At the r²SCAN level, I-doped β-Ga₂O₃ (C2/m, 5.56% of O sites substituted, 3.2×10²¹ cm⁻³) (periodic array of neutral dopants, site beside 3 Ga (1 of them tetrahedral), at the undoped r2SCAN lattice, site symmetry m) (remark: not checked against measurements) shows a mean radius R_1 of the first coordination shell of I of 2.553 Å, a shortest distance from I to an atom in its first coordination shell of 2.508 Å, a largest distance from I to a nearest neighbor of 2.643 Å, an I off-center displacement of 0.60 Å and an average bond length of the replaced host atom before doping of 1.909 Å.